Simulation summary

(1̄11)-oriented monoclinic HfO₂ after surface hydroxylation (2.3 × 10¹⁴ terminal and 2.3 × 10¹⁴ bridging OH groups/cm²), surface Hf atom (bonded to 7 O; 1.5 Å below the adsorbate-free surface's top heavy atom) beside intact adsorbed SF6, surface coverage 0.76 nm⁻² by HSE06 ΔSCF on r2SCAN+rVV10 geometries (remark: its lab check passed, but had no case like this; less sure for a transition metal in a compound) => core-level Hf 4f7/2 binding-energy shift (relative to the substrate's own line) 0.34 eV